crystal, symmetry, functional, result
rocksalt yttrium antimonide, -, HSE06 + spin-orbit coupling, intrinsic conductivity normalised by the relaxation time τ at 300 K 98 ×10¹⁸ per Ω m s; intrinsic conductivity normalised by the relaxation time τ at 600 K 99 ×10¹⁸ per Ω m s; intrinsic conductivity normalised by the relaxation time τ at 900 K 100 ×10¹⁸ per Ω m s
MgInGaTe4, I-4, r2SCAN and r2SCAN+rVV10, highest LO frequency of the IR-active modes 267 cm^-1